Simulation summary

Task: estimate the transition-state theory on CCSD(T)//PBE0-D3(BJ) result for the gas-phase reaction GaH2I → GaH + HI (remark: not checked against measurements).
Answer: log10 of the high-pressure rate constant in s⁻¹ (200 °C) -7.8, log10 of the high-pressure rate constant in s⁻¹ (300 °C) -4.0 and log10 of the high-pressure rate constant in s⁻¹ (400 °C) -1.3